{"compound": "HfTiPdCu", "space_group": "P4mm", "method": "MS2", "remark": "doubtful: it includes the strain energy of another functional's geometry", "energy of formation [eV per atom]": -0.38}